Computed values

compound & case & theory & remark & forward barrier height [eV] & reverse reaction barrier [eV] & reaction energy [eV] \\
\hline
a regular Si-O bond near the interface of SiO2 on Si0.75Ge0.25(001) strained to Si & 0.6 Å into the Si0.75Ge0.25 from interface 1, total charge 0, reaction: Si-O + NH3 → Si-NH2 + H-O & r²SCAN+rVV10 & one path at one site in one model; the bonds that change differ from those named; not checked against measurements & 1.85 & 0.25 & 1.60 \\